DFT results

When Rb2Sn2O3 in I213 is calculated with perturbation theory (r2SCAN), the electronic permittivity, as AMSET was given it is 4.4.
We ran perturbation theory (r2SCAN) on In$_{2}$Te$_{2}$S in Imm2 and found that its electronic permittivity, as AMSET was given it is 7.8.
When pyrite-type CdS$_{2}$ in Pa-3 (temperature: 900, bands: hse06, carriers: electrons, doping: 19) is calculated with perturbation theory (r2SCAN), the electronic permittivity, as AMSET was given it is 6.6.
We ran perturbation theory (r2SCAN) on Sr3SbBO3 in P63/mmc and found that its electronic permittivity, as AMSET was given it is 4.7.
We ran perturbation theory (r2SCAN) on ZrGe$_{2}$O$_{6}$ in P4$_{2}$/mnm (temperature: 900, bands: hse06, carriers: holes, doping: 19) and found that its electronic permittivity, as AMSET was given it is 4.3.
We ran perturbation theory (r2SCAN) on Y$_{3}$Au$_{3}$Sb$_{4}$ in I-43d and found that its electronic permittivity, as AMSET was given it is 22.6.
We ran perturbation theory (r2SCAN) on NaPH2 in C2/c and found that its electronic permittivity, as AMSET was given it is 3.8.
We ran perturbation theory (r2SCAN) on MoTeSe in P-3m1 and found that its electronic permittivity, as AMSET was given it is 14.2.
When NaGaO2 in Pna21 is calculated with perturbation theory (r2SCAN), the electronic permittivity, as AMSET was given it is 2.9.
When Na$_{3}$SbO$_{4}$ in P2/c is calculated with perturbation theory (r2SCAN), the electronic permittivity, as AMSET was given it is 3.0.
We ran perturbation theory (r2SCAN) on LiCaAs in Pnma and found that its electronic permittivity, as AMSET was given it is 7.9.
We ran perturbation theory (r2SCAN) on HT-clinoenstatite MgSiO$_{3}$ and found that its electronic permittivity, as AMSET was given it is 2.7.
We ran perturbation theory (r2SCAN) on ZnAlAsS in R3m and found that its electronic permittivity, as AMSET was given it is 6.7.
When CaZn$_{2}$P$_{2}$ in P-3m1 (temperature: 600, bands: hse06, carriers: holes, doping: 19) is calculated with perturbation theory (r2SCAN), the electronic permittivity, as AMSET was given it is 9.6.
When ZnInSbTe in R3m is calculated with perturbation theory (r2SCAN), the electronic permittivity, as AMSET was given it is 10.7.
We ran perturbation theory (r2SCAN) on AgZn$_{2}$InTe$_{4}$ in I-4 (temperature: 900, bands: hse06, carriers: electrons, doping: 19) and found that its electronic permittivity, as AMSET was given it is 8.8.
We ran perturbation theory (r2SCAN) on defect chalcopyrite HgIn2Te4 in I-4 and found that its electronic permittivity, as AMSET was given it is 9.7.
When SrAlSiN$_{3}$ in P2$_{1}$ is calculated with perturbation theory (r2SCAN), the electronic permittivity, as AMSET was given it is 4.6.
When ternary skutterudite Ge3Ir2S3 in R-3 is calculated with perturbation theory (r2SCAN), the electronic permittivity, as AMSET was given it is 12.0.
We ran perturbation theory (r2SCAN) on Na$_{3}$Cd$_{2}$Cl$_{7}$ in Cmc2$_{1}$ and found that its electronic permittivity, as AMSET was given it is 2.9.
We ran perturbation theory (r2SCAN) on AgCdGaTe$_{3}$ in Cc (temperature: 300, bands: hse06, carriers: electrons, doping: 19) and found that its electronic permittivity, as AMSET was given it is 9.2.
When Au$_{4}$SiO$_{4}$ in P4$_{2}$/n is calculated with perturbation theory (r2SCAN), the electronic permittivity, as AMSET was given it is 6.8.
We ran perturbation theory (r2SCAN) on HgZnTe2 in I-42d and found that its electronic permittivity, as AMSET was given it is 10.3.
When CsCuO2 in Cmcm is calculated with perturbation theory (r2SCAN+U), the electronic permittivity, as AMSET was given it is 3.7.